DFT results

Compound; Symmetry; Method; Result
MnPtSnO6; P42nm; r2SCAN+U; "rms displacement along one axis at 298 K (Mn) 0.052 Å; rms displacement along one axis at 298 K (Pt) 0.046 Å; rms displacement along one axis at 298 K (Sn) 0.053 Å; rms displacement along one axis at 298 K (O) 0.076 Å"
tetragonal Nb5Si3; I4/mcm; r²SCAN; "rms displacement along one axis at 298 K (Nb) 0.057 Å; rms displacement along one axis at 298 K (Si) 0.067 Å"
hexagonal Hf2S; P63/mmc; r²SCAN; "rms displacement along one axis at 298 K (Hf) 0.061 Å; rms displacement along one axis at 298 K (S) 0.066 Å"
tetragonal ordered Mg0.5Hg0.5SnAs2; I-4; r2SCAN+rVV10; "rms displacement along one axis at 298 K (Mg) 0.128 Å; rms displacement along one axis at 298 K (Hg) 0.159 Å; rms displacement along one axis at 298 K (Sn) 0.108 Å; rms displacement along one axis at 298 K (As) 0.113 Å"
triclinic FeO6Sc2V; P1; r2SCAN+U; "rms displacement along one axis at 298 K (Fe) 0.075 Å; rms displacement along one axis at 298 K (Sc) 0.070 Å; rms displacement along one axis at 298 K (V) 0.064 Å; rms displacement along one axis at 298 K (O) 0.076 Å"
tetragonal AgAs2In3Se2; P-4m2; r2SCAN+rVV10; "rms displacement along one axis at 298 K (Ag) 0.213 Å; rms displacement along one axis at 298 K (In) 0.119 Å; rms displacement along one axis at 298 K (As) 0.109 Å; rms displacement along one axis at 298 K (Se) 0.139 Å"
rhombohedral F6MgPb; R-3; r²SCAN; "rms displacement along one axis at 298 K (Pb) 0.090 Å; rms displacement along one axis at 298 K (Mg) 0.097 Å; rms displacement along one axis at 298 K (F) 0.125 Å"
tetragonal BLiO2; -; r²SCAN; "rms displacement along one axis at 298 K (Li) 0.099 Å; rms displacement along one axis at 298 K (B) 0.059 Å; rms displacement along one axis at 298 K (O) 0.063 Å"
orthorhombic CaCrF7Sr; Pnma; r2SCAN+U; "rms displacement along one axis at 298 K (Sr) 0.097 Å; rms displacement along one axis at 298 K (Ca) 0.091 Å; rms displacement along one axis at 298 K (Cr) 0.081 Å; rms displacement along one axis at 298 K (F) 0.128 Å"
monoclinic Ba2CaP2; P21/c; r2SCAN+rVV10; "rms displacement along one axis at 298 K (Ba) 0.127 Å; rms displacement along one axis at 298 K (Ca) 0.113 Å; rms displacement along one axis at 298 K (P) 0.123 Å"
Zn5TeSe4; I-4m2; r²SCAN; "rms displacement along one axis at 298 K (Zn) 0.113 Å; rms displacement along one axis at 298 K (Te) 0.099 Å; rms displacement along one axis at 298 K (Se) 0.096 Å"
tetragonal ordered Cd0.5Zn0.5GeP2; I-4; r²SCAN; "rms displacement along one axis at 298 K (Cd) 0.104 Å; rms displacement along one axis at 298 K (Zn) 0.101 Å; rms displacement along one axis at 298 K (Ge) 0.082 Å; rms displacement along one axis at 298 K (P) 0.085 Å"
CoMnO4; Pmc21; r2SCAN+U+rVV10; "rms displacement along one axis at 298 K (Co) 0.068 Å; rms displacement along one axis at 298 K (Mn) 0.070 Å; rms displacement along one axis at 298 K (O) 0.078 Å"
Cu2MgF6; Pnnm; r²SCAN; "rms displacement along one axis at 298 K (Cu) 0.091 Å; rms displacement along one axis at 298 K (Mg) 0.093 Å; rms displacement along one axis at 298 K (F) 0.108 Å"
perovskite-type BNdRh3; -; r²SCAN; "rms displacement along one axis at 298 K (Nd) 0.069 Å; rms displacement along one axis at 298 K (Rh) 0.070 Å; rms displacement along one axis at 298 K (B) 0.079 Å"
orthorhombic AlLi3O5Si; Pna21; r²SCAN; "rms displacement along one axis at 298 K (Li) 0.103 Å; rms displacement along one axis at 298 K (Al) 0.066 Å; rms displacement along one axis at 298 K (Si) 0.065 Å; rms displacement along one axis at 298 K (O) 0.080 Å"
corundum-type Mg4Nb2O9; -; r²SCAN; "rms displacement along one axis at 298 K (Mg) 0.074 Å; rms displacement along one axis at 298 K (Nb) 0.060 Å; rms displacement along one axis at 298 K (O) 0.073 Å"
tetragonal AgCrF2Te; P4/mmm; r²SCAN; "rms displacement along one axis at 298 K (Ag) 0.157 Å; rms displacement along one axis at 298 K (Cr) 0.080 Å; rms displacement along one axis at 298 K (Te) 0.109 Å; rms displacement along one axis at 298 K (F) 0.123 Å"
orthorhombic RhSSb; Pca21; r²SCAN; "rms displacement along one axis at 298 K (Rh) 0.058 Å; rms displacement along one axis at 298 K (Sb) 0.061 Å; rms displacement along one axis at 298 K (S) 0.066 Å"
Ti3Se; Cmcm; r²SCAN; "rms displacement along one axis at 298 K (Ti) 0.073 Å; rms displacement along one axis at 298 K (Se) 0.066 Å"
monoclinic ordered Ba0.25Sr0.25Ca0.5Se; P2/m; r2SCAN+rVV10; "rms displacement along one axis at 298 K (Ba) 0.094 Å; rms displacement along one axis at 298 K (Sr) 0.099 Å; rms displacement along one axis at 298 K (Ca) 0.100 Å; rms displacement along one axis at 298 K (Se) 0.096 Å"
rhombohedral InS6Sc3; R3; r²SCAN; "rms displacement along one axis at 298 K (Sc) 0.091 Å; rms displacement along one axis at 298 K (In) 0.098 Å; rms displacement along one axis at 298 K (S) 0.093 Å"
chalcopyrite P2SnZn; -; r²SCAN; "rms displacement along one axis at 298 K (Zn) 0.100 Å; rms displacement along one axis at 298 K (Sn) 0.087 Å; rms displacement along one axis at 298 K (P) 0.087 Å"
rhombohedral Ca3O6Te; R-3; r²SCAN; "rms displacement along one axis at 298 K (Ca) 0.075 Å; rms displacement along one axis at 298 K (Te) 0.058 Å; rms displacement along one axis at 298 K (O) 0.082 Å"
CuNiF6; R-3; r2SCAN+U; "rms displacement along one axis at 298 K (Cu) 0.070 Å; rms displacement along one axis at 298 K (Ni) 0.070 Å; rms displacement along one axis at 298 K (F) 0.099 Å"
orthorhombic O4PRb3; Pnma; r²SCAN; "rms displacement along one axis at 298 K (Rb) 0.135 Å; rms displacement along one axis at 298 K (P) 0.099 Å; rms displacement along one axis at 298 K (O) 0.143 Å"
orthorhombic AlPt2; Pnma; r²SCAN; "rms displacement along one axis at 298 K (Pt) 0.073 Å; rms displacement along one axis at 298 K (Al) 0.082 Å"
rhombohedral CaCs4F12Mg3; R-3m; r²SCAN; "rms displacement along one axis at 298 K (Cs) 0.117 Å; rms displacement along one axis at 298 K (Ca) 0.086 Å; rms displacement along one axis at 298 K (Mg) 0.091 Å; rms displacement along one axis at 298 K (F) 0.117 Å"
orthorhombic InP3Si; Pnma; r²SCAN; "rms displacement along one axis at 298 K (In) 0.107 Å; rms displacement along one axis at 298 K (Si) 0.081 Å; rms displacement along one axis at 298 K (P) 0.082 Å"
orthorhombic Er2O4Sr; Pnma; r²SCAN; "rms displacement along one axis at 298 K (Sr) 0.077 Å; rms displacement along one axis at 298 K (Er) 0.062 Å; rms displacement along one axis at 298 K (O) 0.078 Å"
tetragonal O4SnTi; I41md; r²SCAN; "rms displacement along one axis at 298 K (Ti) 0.085 Å; rms displacement along one axis at 298 K (Sn) 0.058 Å; rms displacement along one axis at 298 K (O) 0.073 Å"
orthorhombic Cs2S3; Cmc21; r2SCAN+rVV10; "rms displacement along one axis at 298 K (Cs) 0.175 Å; rms displacement along one axis at 298 K (S) 0.173 Å"